| compound | space group | case | theory | remark | result | observed |
|---|---|---|---|---|---|---|
| LuGa3O6 | R3 | - | PBE | - | density ρ 7.266 g/cm3; mean nearest-neighbour distance 1.978 Å; a-axis lattice constant 5.218 Å; c 13.96 Å; average Lu-site bond length (6 nearest neighbors) 2.237 Å | - |
| Ge3Si2C3 | P3m1 | - | PBE | - | density of states within about 0.2 eV of the Fermi energy 0.194 states/eV per atom | - |
| SiGe | R-3m | -1% uniaxial strain along [11-20] | PET-OMat-S (machine-learned potential) | - | lowest Γ-point phonon frequency excluding acoustic modes (imaginary reported as negative) 75.56 1/cm | - |
| La2Y2N3F3 | Pm | +0.8% [001] uniaxial strain | PBE | - | longest center-to-vertex distance in the F coordination polyhedron 3.154 Å; average lateral strain -0.318 % | - |
| rocksalt AgCl | Fm-3m | ε_biax = +1% in the (001) plane | GW (G0W0 from LDA) | - | calculated band gap 2.32 eV | unstrained AgCl (rock-salt, Fm-3m): band gap 3.2 eV (300 K, indirect) |
| 1T-SnSe2 | P-3m1 | - | rev-vdW-DF2 | - | single-crystal elastic constant C33 27.52 GPa; single-crystal elastic constant C44 9.54 GPa; Poisson's ratio from the Hill-averaged bulk and shear moduli 0.269 | - |
| FeCo2 | C2/m | +3% equibiaxial strain in (001), other strain components zero | MEAM (force field) | - | strain-induced change in total energy 25.37 meV atom⁻¹; average in-plane stress (σxx + σyy)/2 (tensile > 0) 10.98 GPa | - |
| VPtSi | F-43m | - | PW91 | - | calculated band gap 0.00 eV | - |
| MgSnAs2 | R3m | -1.5% [11-20] uniaxial strain | PBE | - | volume 29.1 Å3/atom | - |
| SnGeSTe | R3m | - | rev-vdW-DF2 | - | me* 0.28 m₀ | - |
| Pb3GeS4 | P4/mmm | - | WC | doubtful: it includes the strain energy of another functional's geometry | formation energy per atom -0.44 eV/atom | - |
| SnSi4CGe4 | R3m | at 9 GPa | LDA | - | density of states within about 0.2 eV of the Fermi energy 0.168 states/eV per atom | - |